Crystal  Symmetry  Case  Theory  Remark  Result
Ge1 S2 Sc4  No. 11  neutral Sc vacancy (VSc) (next to 2 Ge, 3 S and 1 Sc), 28 atoms per supercell  DFT-r2SCAN  -  D(E) averaged from about 0.4 eV below to about 0.4 eV above EF 0.585 states/eV per atom
O6 Sn1 V2  No. 162  neutral Sn self-interstitial (Sn_i), 27 atoms per supercell  DFT-PBEsol  -  D(E) averaged from about 0.4 eV below to about 0.4 eV above EF 0.416 states/eV per atom; spin polarization P close to the Fermi level 12.60 %; M_tot per cell 2.105 μB; maximum site-projected spin moment 0.281 μB
Hf4PdGa  P4/mcc  Au substituting for Pd, 1 in 4  TASK  -  D(E) averaged from about 0.4 eV below to about 0.4 eV above EF 0.861 states/eV per atom
Cu3BiSe4  Pmn21  Zn substituting for Cu (site 1 of 2), 1 in 12  r2SCAN+rVV10  -  D(E) averaged from about 0.4 eV below to about 0.4 eV above EF 0.584 states/eV per atom
bcc gold  -  substitutional Ni (NiAu), 1.85% Ni doping  DFT-r2SCAN  -  D(E) averaged from about 0.4 eV below to about 0.4 eV above EF 0.311 states/eV per atom
S4 Te2 Zr3  No. 156  neutral S vacancy (VS) (site 2 of 4), 36 atoms per supercell  rev-vdW-DF2  -  D(E) averaged from about 0.4 eV below to about 0.4 eV above EF 0.363 states/eV per atom
L21 ScCu2Ga  -  Sc-site Lu (LuSc), 1 out of 8  DFT-HSE06  -  D(E) averaged from about 0.4 eV below to about 0.4 eV above EF 0.257 states/eV per atom
Fe7 Ni1 Rh2 Ta2  No. 35  dopants close together  DFT-PBEsol  -  D(E) averaged from about 0.4 eV below to about 0.4 eV above EF 1.071 states/eV per atom; spin polarization P close to the Fermi level -7.52 %; M_tot per cell 23.7 μB; maximum site-projected spin moment 1.972 μB; defect pairing energy (negative when pairing is favourable) 0.088 eV
Ta2RhC  R-3m  neutral Rh vacancy, 28-atom cell  DFT-r2SCAN  -  D(E) averaged from about 0.4 eV below to about 0.4 eV above EF 0.522 states/eV per atom
Ti2SiGe3  C222  neutral Ge-on-Si antisite, 36-atom cell  r2SCAN+rVV10  -  D(E) averaged from about 0.4 eV below to about 0.4 eV above EF 0.362 states/eV per atom
La6 Ru2 Zn1  No. 12  Zn-site Ga (GaZn), 1 out of 4  DFT-HSE06  -  D(E) averaged from about 0.4 eV below to about 0.4 eV above EF 0.812 states/eV per atom
La3Ni4In2  C2/m  -  DFT-r2SCAN  doubtful: the average over energy may be far from the value at the Fermi level itself, and can even change the other way  D(E) averaged from about 0.4 eV below to about 0.4 eV above EF 0.730 states/eV per atom
Ca2 Cu1 P2 Pd1  No. 187  -  optB88-vdW  -  D(E) averaged from about 0.4 eV below to about 0.4 eV above EF 0.346 states/eV per atom
Ge3 Sc1  No. 63  neutral Ge vacancy (VGe) (site 2 of 3), 32 atoms per supercell  DFT-r2SCAN  -  D(E) averaged from about 0.4 eV below to about 0.4 eV above EF 0.365 states/eV per atom
Sr7Au3  P63mc  neutral Sr vacancy (site 3 of 3), 40-atom cell  DFT-PBEsol  -  D(E) averaged from about 0.4 eV below to about 0.4 eV above EF 0.772 states/eV per atom
4Hb-TaS2  P63/mmc  -  rMS-RPBEl  -  D(E) averaged from about 0.4 eV below to about 0.4 eV above EF 0.502 states/eV per atom
B4 C4 La1 Lu1  No. 83  -  PBEsol+D3(BJ)  -  D(E) averaged from about 0.4 eV below to about 0.4 eV above EF 0.182 states/eV per atom
As4 Mg1 Ru6  No. 187  neutral Mg on the Ru site (MgRu) (4-fold site), 33 atoms per supercell  TM  -  D(E) averaged from about 0.4 eV below to about 0.4 eV above EF 0.587 states/eV per atom
F6 In1 Pd1  No. 12  -  SG4  doubtful: a missing or small moment may come from starting with too little spin, or none  D(E) averaged from about 0.4 eV below to about 0.4 eV above EF 0.431 states/eV per atom
Pd6 Sb2 Sn1  No. 189  -  DFT (LDA)  doubtful  D(E) averaged from about 0.4 eV below to about 0.4 eV above EF 0.374 states/eV per atom
NiSi (nickel monosilicide)  No. 59  Si-site Co (CoSi), 12.5% Co doping  DFT-HSE06  -  D(E) averaged from about 0.4 eV below to about 0.4 eV above EF 0.168 states/eV per atom; spin polarization P close to the Fermi level 5.99 %; M_tot per cell 1.859 μB; maximum site-projected spin moment 1.788 μB
S3 Se5 Ta2 W2  No. 8  -  r2SCAN+D3(BJ)  -  D(E) averaged from about 0.4 eV below to about 0.4 eV above EF 0.331 states/eV per atom
Ca2 O8 Ru3  No. 12  -  DFT-r2SCAN  -  D(E) averaged from about 0.4 eV below to about 0.4 eV above EF 0.420 states/eV per atom; spin polarization P close to the Fermi level -41.21 %; maximum site-projected spin moment 1.305 μB
MnFe2Si  Fm-3m  Cu substituting for Fe, 1 in 16  DFT-r2SCAN  doubtful  D(E) averaged from about 0.4 eV below to about 0.4 eV above EF 0.707 states/eV per atom; spin polarization P close to the Fermi level 70.44 %; M_tot per cell 27.01 μB; maximum site-projected spin moment 2.940 μB
Ge4 Ir3 Pt1  No. 6  -  MS-PBEl  -  D(E) averaged from about 0.4 eV below to about 0.4 eV above EF 0.368 states/eV per atom
Mg2 Si2 Y1  No. 123  neutral Mg vacancy (VMg) (site 2 of 2), 30 atoms per supercell  HSEsol  -  D(E) averaged from about 0.4 eV below to about 0.4 eV above EF 0.254 states/eV per atom
Cr3Si4  I4/mmm  Ga substituting for Si (next to 6 Cr and 4 Si), 1 in 20  MS-PBEl  -  D(E) averaged from about 0.4 eV below to about 0.4 eV above EF 0.348 states/eV per atom
Ca2PdAu  P4/mmm  -  r2SCAN+D3(BJ)-ATM  -  D(E) averaged from about 0.4 eV below to about 0.4 eV above EF 0.422 states/eV per atom
A15 Cr3Pt  -  Pt-site Re (RePt), 12.5% Re doping  MS0  -  D(E) averaged from about 0.4 eV below to about 0.4 eV above EF 1.220 states/eV per atom
Ge1 In4 La3  No. 140  In-site Sn (SnIn), 1 out of 16  r2SCAN+SOC  doubtful: the cells may differ in a second way, such as a distortion that only some of them made, so their differences needn't come from the stated change  D(E) averaged from about 0.4 eV below to about 0.4 eV above EF 0.594 states/eV per atom
Ag3 Bi1 Te4  No. 12  neutral Ag on the Te site (AgTe) (next to 5 Ag and 1 Bi), 24 atoms per supercell  OFR2  -  D(E) averaged from about 0.4 eV below to about 0.4 eV above EF 0.429 states/eV per atom
Hf5 N4  No. 166  -  vdW-DF-cx  -  D(E) averaged from about 0.4 eV below to about 0.4 eV above EF 0.422 states/eV per atom